With Boltzmann equation in r2SCAN+U, we obtain for α-MnF₄ (temperature: 300) (remark: without scattering by spins) an average lattice thermal conductivity at room temperature (r2SCAN+U) of 2.56 W m⁻¹ K⁻¹ and a minimum over directions of the lattice thermal conductivity κl at room temperature from Boltzmann transport using r2SCAN with a Hubbard U correction of 0.98 W m⁻¹ K⁻¹. Calculations on Li₂Bi in Cmcm, orthorhombic with r2SCAN+rVV10 yield a hyperbolic bandwidth of 2.18 eV, a chroma √(a*² + b*²) of 13, a CIELAB L* of 75, an a* (+ red, − green) of -1, a CIELAB b* of 13 and a smallest eigenvalue of the plasma frequency tensor of 0.46 eV.